Task: estimate the r2SCAN+rVV10 result for the reaction Ta-N + HF → Ta-F + H-N of one molecule with one Ta-N bond in amorphous phase of Ta3N5 (one representative bond, d(Ta–N) = 1.91 Å, forming ∠Ta–N–Ta = 118° and 127°, attacked Ta bound to 5 N, leaving N to 3 Ta) (remark: this method missed its lab check on reaction energies; a learned potential made the glass; other bonds change too; the search is unsure in glasses with a metal; the molecule splits at another bond first; the attacked bond doesn't fully break).
Answer: ΔE_r with respect to the isolated gas molecule and the empty glass host (exothermic if < 0) -0.26 eV

Q: What does scalar-relativistic r2SCAN give for a single gas-phase pair of neutral He and Y atoms (lowest-energy spin-unrestricted solution found)?
A: The ⟨S**2⟩ at r = 0.07 Å is 8.75, the ⟨S**2⟩ at r = 0.1 Å is 8.75, the ⟨S**2⟩ at r = 0.125 Å is 8.75, the ⟨S**2⟩ at r = 0.15 Å is 3.76, the ⟨S**2⟩ at r = 0.2 Å is 8.75 and the ⟨S**2⟩ at r = 0.25 Å is 8.75.

Q: What does PBEsol give for wurtzite Al0.67Sc0.33N alloyed with Mg at 4.17% of the metal sites and O at 4.17% of the non-metal sites (cell relaxed to zero stress, single Al30Sc16Mg2N46O2 SQS, all units switched together via the layered hexagonal phase)?
A: The spontaneous polarization P_s (half the switched charge along c) is 101.4 μC/cm².

Q: What does PBEsol give for F substituting for O adjacent to a missing O atom in rutile SnO2 (at the lowest point of the migration energy curve) (remark: the pair may not be bound; a rival form or path lies close; not checked against measurements)?
A: The charge-state +3 relaxation volume, Fermi level pinned to the valence band edge is 2.1 Å3 and the relaxation volume for q = +3, E_F at the CBM is 27.9 Å3.

Q: What does LAK on r2SCAN geometries give for an O atom (bonded to 1 In and 3 Zn; 3.53 Å from the defect) at an O vacancy holding one H (charge +1; as H on metal; the missing O was bonded to 2 In, 1 Ga and 1 Zn; nearest metals Zn at 2.1 Å, Ga at 2.2 Å, In at 2.6 Å, In at 2.7 Å and Ga at 3.3 Å) in low-density a-InGaZnO4 (ρ = 4.75 g/cm³) (remark: such values missed their lab check; a learned potential made the glass)?
A: The oxygen-17 quadrupolar coupling C_Q is -1.46 MHz.

Task: estimate the ωB97M-V/SMD//B3LYP-D4 result for the transition state in the aqueous oxidation of the Si-Si bond of Si(OH)3-SiH3 (a cluster model of silicon) by ClO⁻ (3 further explicit waters, etchant at 1 mol/L, one-step oxidation; at this point: 2 Si-O bonds form, Si-Si breaks and O-Cl breaks).
Answer: bond order (Wiberg) of the Si–Si linkage to the departing fragment 0.86, intrinsic atomic orbital (IAO) charge on the Si center 1.53 e, intrinsic atomic orbital (IAO) charge of the departing silicon 0.26 e and Wiberg index for the partially formed Si-O bond 0.22

Task: estimate the r2SCAN+rVV10 result for non-polar orthorhombic (Pbcn) HfO2 with Al on 12.5% of the cation sites and Nb on 12.5% of the cation sites (stress-free, one quasi-random Hf24Al4Nb4O64 cell).
Answer: effective number of nearest neighbors of Al 5.5, average bond length l_av of Al 1.938 Å, effective number of nearest neighbors of Hf 5.8, average bond length l_av of Hf 2.072 Å, effective number of nearest neighbors of Nb 5.5 and average bond length l_av of Nb 1.978 Å

Task: estimate the r2SCAN result for host Zn-O bond close to the interface of an amorphous SiO2 film on amorphous InGaZnO4 (0.6 Å into the amorphous SiO2 from interface 1, total charge 0, reaction: Zn-O + HCl → Zn-Cl + H-O) (remark: one path at one site in one model; not checked against measurements).
Answer: initial-state energy relative to the isolated neutral site and gas-phase HCl -0.08 eV, E_TS relative to neutral site + HCl(g) 2.49 eV and formation energy of the final state from the neutral site and gas-phase HCl 2.13 eV